## Pb3CdSn2Se6 [P1], neutral Cd-on-Pb antisite (site 3 of 3), 24-atom cell
HSE06 results
calculated widest gap near the Fermi level: 0.884 eV
calculated gap between filled and empty levels: 0.884 eV

## NbAgGa2 [P4/mmm], Zn replacing Ga (ZnGa), site fraction 1/16
HSE06 results
density of states within about 0.4 eV of the Fermi level: 0.228 states/eV per atom

## ordered Rb0.5Li0.5Cl(100) [P4/nmm], 7.1 Å slab
HSE12s results
calculated smallest direct gap: 6.037 eV

## ordered Mg0.5Zn0.5O [P4/nmm], Cu replacing Zn (CuZn), site fraction 1/8
HSE06 results
calculated gap between filled and empty levels: 3.164 eV
net spin moment of the cell: 1 μB
largest spin moment on one atom: 0.734 μB

## La2Pt8NiPd [P-6m2]
LAK results
remark: doubtful: it includes the strain energy of another functional's geometry
energy of mixing from LaPt4Ni and LaPt4Pd in the P6/mmm structure: 20.28 meV/atom

## RbIn5S8 [C2/m], As replacing S (AsS) (site 2 of 4), dopant: As, 12.5%
LDA results
calculated gap between filled and empty levels: 0.000 eV

## Heusler TiCo2Al [Fm-3m], Rh substituting for Co, 1 in 16
r2SCAN results
remark: doubtful: the average over energy may be far from the value at the Fermi level itself, and can even change the other way
spin polarisation near the Fermi level: 82.83 %

## Sr4Zn [I4/mmm]
vdW-DF3-opt1 results
density of states within about 0.4 eV of the Fermi level: 1.116 states/eV per atom

## ordered Cd0.5Zn0.5Se(100) [Pmn21], 8.2 Å slab
HSE06 results
surface energy: 0.26 J/m2

## Ir3RhAl4 [I4/mmm], (100) surface, 4.2 Å film
r2SCAN results
mean distance to the nearest neighbour: 2.555 Å
distance between the film's outermost nuclei: 2.180 Å
shortest distance between two atoms: 2.549 Å

## Cu2ZrSSeTe [P-1], Po replacing Te (PoTe), site fraction 1/4
HSE06 results
calculated widest gap near the Fermi level: 0.742 eV
calculated gap between filled and empty levels: 0.742 eV

## NaLiMnI2Br2 [C2]
TASK results
remark: doubtful
hole mass (harmonic mean over directions): 2.362 m_e